Computed values

triclinic C13H8BrI2NO (space group P-1) by r²SCAN+rVV10 → conduction-band density-of-states effective mass 7.9 m_e, electron effective density of states (Nc) at 300 K 5.5e+20 cm⁻³, spacing of the two lowest CBs 0.24 eV, effective mass of a hole (m*_h) 2.9 m_e, hole density-of-states effective mass 4.7 m_e, 300 K effective density of valence-band states N_V 2.6e+20 cm⁻³
monoclinic In5Se5Cl (space group P21/m) by r²SCAN+rVV10 → conduction-band density-of-states effective mass 0.90 m_e, electron effective density of states (Nc) at 300 K 2.1e+19 cm⁻³, spacing of the two lowest CBs 0.02 eV, effective mass of a hole (m*_h) 0.92 m_e, hole density-of-states effective mass 1.3 m_e, 300 K effective density of valence-band states N_V 3.8e+19 cm⁻³
Li4Pm3TmTe8 (space group R-3m) by r²SCAN+rVV10 → conduction-band density-of-states effective mass 0.62 m_e, electron effective density of states (Nc) at 300 K 1.2e+19 cm⁻³, spacing of the two lowest CBs 0.03 eV, effective mass of a hole (m*_h) 0.54 m_e, hole density-of-states effective mass 1.2 m_e, 300 K effective density of valence-band states N_V 3.3e+19 cm⁻³
trigonal Ca3TeS2 (space group P-3m1) by r²SCAN+rVV10 → conduction-band density-of-states effective mass 1.0 m_e, electron effective density of states (Nc) at 300 K 2.7e+19 cm⁻³, spacing of the two lowest CBs 1.56 eV, effective mass of a hole (m*_h) 0.83 m_e, hole density-of-states effective mass 1.5 m_e, 300 K effective density of valence-band states N_V 4.7e+19 cm⁻³
K2BaThSe4 (space group P2/m) by r²SCAN+rVV10 → conduction-band density-of-states effective mass 0.92 m_e, electron effective density of states (Nc) at 300 K 2.2e+19 cm⁻³, spacing of the two lowest CBs 0.76 eV, effective mass of a hole (m*_h) 1.2 m_e, hole density-of-states effective mass 2.0 m_e, 300 K effective density of valence-band states N_V 7.3e+19 cm⁻³
orthorhombic ordered Mg0.5Hg0.5S (space group Pmc21) by r2SCAN meta-GGA → conduction-band density-of-states effective mass 0.20 m_e, electron effective density of states (Nc) at 300 K 2.3e+18 cm⁻³, spacing of the two lowest CBs 0.98 eV, effective mass of a hole (m*_h) 1.2 m_e, hole density-of-states effective mass 1.6 m_e, 300 K effective density of valence-band states N_V 4.9e+19 cm⁻³
monoclinic NaCa2LaSe4 (space group P2/m) by r²SCAN+rVV10 → conduction-band density-of-states effective mass 0.75 m_e, electron effective density of states (Nc) at 300 K 1.6e+19 cm⁻³, spacing of the two lowest CBs 1.45 eV, effective mass of a hole (m*_h) 1.1 m_e, hole density-of-states effective mass 1.4 m_e, 300 K effective density of valence-band states N_V 4.2e+19 cm⁻³
trigonal Ba2Sr4N3I3 (space group P-3m1) by r²SCAN+rVV10 → conduction-band density-of-states effective mass 2.3 m_e, electron effective density of states (Nc) at 300 K 8.6e+19 cm⁻³, spacing of the two lowest CBs 1.03 eV, effective mass of a hole (m*_h) 10 m_e, hole density-of-states effective mass 19 m_e, 300 K effective density of valence-band states N_V 2e+21 cm⁻³